Computed values

HISS gives a Nb dopant on a Si site in 4H-silicon carbide (space group P6_3mc) (quasi-cubic Si site, spin moment 0 μB in charge state +1 and 1 μB in charge state 0) (remark: such values missed their lab check) an emission FWHM at 0 K for electron capture in charge state +1 of 0.37 eV and a PL band width W(0 K) for hole capture by the 0 state of 0.39 eV.

DD-r2SCAN predicts that a Cu dopant on a B site in c-boron nitride (ground-state configuration in each charge state) (remark: not checked against measurements) has a trap level Et − Ev (0/-1) of 2.26 eV, a dε(0/-1)/dP, referenced to the VBM of 5 meV/GPa and a pressure coefficient of the (0/-1) transition level relative to the conduction band, as depth below the CBM of -1 meV/GPa.

hybrid DFT (HSE06) gives a vacancy of O next to a vacancy of O in cubic Y2O3 (space group Ia-3) (charge +1, spin 1/2, about C2 symmetry, nucleus: Y with 5 O at 2.21 to 2.29 Å, 4.15 Å from the atom with the most spin, mean of 2 alike) (remark: hardly checked against measurements for such a metal; the orbital term is left out, and may be large; the isotropic part lacks core polarization) an isotropic hyperfine constant a of yttrium-89 of -18.1 MHz and an anisotropic ⁸⁹Y hyperfine parameter b (A∥ = a + 2b) of -2.98 MHz.

r2SCAN+rVV10 predicts that ZrO2 (polar orthorhombic, Pca2_1) co-doped with Gd on 6.25% and Ge on 3.12% of cation sites, with charge-compensating vacancies on 1.56% of the O sublattice (σ = 0, Zr29Gd2GeO63 SQS (one configuration), monodomain, direction 1 = longest axis, direction 3 = +P defined from the fluorite structure) (remark: not checked against measurements; functionals disagree widely) has a 33 component of the piezoelectric stress tensor e of -1.19 C/m2.

r2SCAN-D4/SMD//B3LYP-D4 gives the aqueous cleavage of the Hf-N bond of Hf(NH2)3-NHHf(NH2)3 (a cluster model of a nitrogen-rich nitride of Hf) by HCl (3 further explicit waters, etchant at 1 mol/L, its parts already together, a path on which the metal first binds the new group) (remark: this method missed its lab check; no saddle was found, so a constrained structure stands in for it; includes the metal's uptake of water; the metal may hold too few waters; forms with a further bridge, which can be much lower, were left out) a Gibbs free energy of TS2 (Hf–N bond cleavage) relative to the separated reactants at 25 °C of -396.1 kJ/mol.

CCSD(T)//ωB97X-D3(BJ) gives the gas-phase dissociative ionization e⁻ + BMe(OH)2 → B(OH)2 + CH3⁺ + 2 e⁻ (remark: not checked against measurements) a minimum energy thermochemically required for the reaction at 0 K of 14.28 eV.

HSE06 on r2SCAN geometries gives an O atom (bonded to 1 In, 1 Ga and 2 Zn; 3.62 Å from the defect) at interstitial H (charge +1; as a hydroxyl; nearest metals Zn at 2.4 Å, Zn at 2.5 Å, In at 2.6 Å, In at 2.8 Å and Ga at 3.3 Å) in InGaZnO4 quenched into the amorphous state at 3 K ps⁻¹ (remark: such values missed their lab check; a learned potential made the glass) a ¹⁷O QCC (C_Q) of 3.14 MHz.

ωB97M-V/C-PCM//B3LYP-D4 predicts that HF2⁻-mediated Zr–O bond breaking with NH4⁺ participation in the ZrO2 model compound Zr(OH)3-OZr(OH)3 in water (extra explicit H2O: 3, etchant: 1 mol/L, preassociated, pathway: metal binds incoming ligand first) (remark: this method missed its lab check; includes the metal's uptake of water; the metal may hold too few waters; forms with a further bridge, which can be much lower, were left out) has a relative Gibbs energy of the post-reaction complex (25 °C, separated reactants as zero) of -133.3 kJ/mol.